## non-crystalline In-Zn oxide of metal composition In:Zn = 1:5, O atom (bonded to 1 In and 4 Zn at 2.00 to 2.17 Å), quenched structure 3, no defects
r2SCAN results
remark: such values missed their lab check; a learned potential made the glass; the sign means little, as η is near 1
¹⁷O quadrupolar coupling constant C_Q: -2.11 MHz
quadrupolar asymmetry: 0.92